Computed values

At the HSE level, the (11-20) facet of hafnium vanadium aluminum carbide Hf<sub>3</sub>VAl<sub>2</sub>C<sub>2</sub> (space group P3m1, trigonal) (thickness t = 4.7 Å) shows a computed E<sub>g</sub> of 0.00 eV. At the r²SCAN level, the (11-20) facet of sodium fluoride NaF<sub>3</sub> (space group R-3m, rhombohedral) (thickness t = 7.4 Å) shows a computed E<sub>g</sub> of 2.48 eV. According to HSE, the lanthanum silver gold silicide La<sub>2</sub>AgAuSi<sub>2</sub> (space group C2/m, monoclinic) has a computed E<sub>g</sub> of 0.00 eV. According to HSE, SrPo (space group Fm-3m, cubic) has a computed E<sub>g</sub> of 2.24 eV. At the HSE level, CaNb2O6 (space group P-31m) shows a computed E<sub>g</sub> of 5.16 eV. At the HSE06+D3(BJ) level, a 2D sheet of zirconium telluride ZrTe<sub>2</sub> (space group R-3m, rhombohedral) (number of layers: 4) shows a computed E<sub>g</sub> of 0.00 eV. At the DFT-LDA level, the (11-20) facet of sodium lithium copper fluoride NaLiCuF<sub>6</sub> (space group P312, trigonal) (thickness t = 5.0 Å) shows a computed E<sub>g</sub> of 0.00 eV. At the HSE level, the (100) facet of Nb<sub>4</sub>W<sub>5</sub> intermetallic (space group I4/mmm, tetragonal) (thickness t = 4.8 Å) shows a computed E<sub>g</sub> of 0.00 eV. According to GGA-PBEsol, In<sub>2</sub>BiSbO<sub>4</sub> (space group P2/m, monoclinic) has a computed E<sub>g</sub> of 0.00 eV. According to HSE, ordered Ti<sub>2</sub>MnRh<sub>2</sub>AuAl<sub>1.5</sub>Ga<sub>0.5</sub> (space group Fmm2, orthorhombic) has a computed E<sub>g</sub> of 0.00 eV. At the sX-LDA level, a 2D sheet of Bi<sub>4</sub>Sb<sub>2</sub>SeTe<sub>8</sub> (space group Cm, monoclinic) (1-layer slab) shows a computed E<sub>g</sub> of 1.02 eV. At the HSE level, AgAuAl2O4 (space group P-6m2) shows a computed E<sub>g</sub> of 1.64 eV.